DFT results

Task: estimate the DFT-HSE06 result for Tc on the Si site in β-trisilicon tetranitride (charge 0, spin 1/2, about Cs symmetry, nucleus: Si with 4 N at 1.72 to 1.73 Å, 5.32 Å from the atom with the most spin, mean of 2 alike) (remark: the isotropic part lacks core polarization).
Answer: eigenvalue of A(²⁹Si) closest to zero -2.04 MHz, ²⁹Si A-tensor principal component of second-largest magnitude -2.07 MHz and ²⁹Si principal hyperfine coupling constant of largest magnitude -2.90 MHz

Q: What does DFT-HSE06 give for the complex formed by B on the C site and Sc on the Si site in 4H-carborundum (4H polytype, charge -1, spin 1/2, on the hexagonal site of C and the quasi-cubic site of Si, about Cs symmetry, nucleus: Si with 4 C at 1.88 to 1.89 Å, 3.28 Å from the atom with the most spin) (remark: the isotropic part lacks core polarization)?
A: The eigenvalue of A(²⁹Si) closest to zero is -13.1 MHz, the ²⁹Si A-tensor principal component of second-largest magnitude is -13.4 MHz and the ²⁹Si principal hyperfine coupling constant of largest magnitude is -15.6 MHz.